First-principles data

Compound; Symmetry; Functional; C 2p orbital occupancy per atom; Occupied C 2p band center relative to the Fermi level [eV]; Se 4p orbital occupancy per atom; Occupied Se 4p band center relative to the Fermi level [eV]
Hf4GaC2Se; P-6m2; DFT-r2SCAN; 3.3; -3.74; 4.5; -4.97